We ran r²SCAN+rVV10 on the (10-11) facet of hexagonal antiperovskite BiBa3N (a half-occupied layer of N termination above 2 Ba) and found that its E_CBM − ESS (lowest unoccupied surface state) is 0.42 eV and its direction-averaged surface stress (tensile positive) is 0.4 N/m.

When the (10-10) surface of MnPdGe (P-62m) (ending in Mn over Ge) is calculated with r2SCAN, the electron work function is 4.39 eV.

When Sc on Ba's site in BaAgScS3 (Pnma) is calculated with r²SCAN with HSE06 band edges (remark: further charges may be stable), the E(+1/0) - E_VBM is 1.62 eV and the donor ionization energy (+1/0) is 0.26 eV.

When HgNO3I (Pnma, No. 62) is calculated with r²SCAN+rVV10, the distance to the convex hull is 0.0 meV/atom, the cohesive energy Ec is 2.97 eV atom⁻¹, the volumetric mass density is 5.41 g cm⁻³ and the formation energy per atom including spin-orbit coupling is -0.373 eV atom⁻¹.

We ran r²SCAN+U on the (001) facet of double perovskite UNiSr2O6 (a half-occupied layer of Sr2O2 termination above 2 O, from the bulk band edges) and found that its VBM depth below vacuum is 3.77 eV.

We ran r2SCAN on the (101) facet of PtCr3N (P-4m2, No. 115) (1.5 Cr (out of 2 Cr) termination above CrPtN and, on the other side, 0.5 Cr (out of 2 Cr) termination above CrPtN) and found that its average surface energy is 2.27 J m-2 and its mean tensile surface stress averaged over in-plane directions is 1.5 N/m.

We ran r²SCAN+rVV10 on the (100) facet of PdK2As2 (Cmcm, No. 63) (As termination above K2Pd) and found that its energy of occupied surface states above the valence band maximum is 0.44 eV, its E_CBM − ESS (lowest unoccupied surface state) is 0.25 eV and its direction-averaged surface stress (tensile positive) is 0.2 N/m.

When a native Cu interstitial (Cu_i) in 3R β-CuSCN (R3m, No. 160) is calculated with r²SCAN with HSE06 band edges, the unpaired electron count at charge +1 is 0.00, the unpaired electron count at charge -1 is 0.00, the unpaired electron count at charge -2 is 1 and the unpaired electron count at charge -3 is 0.00.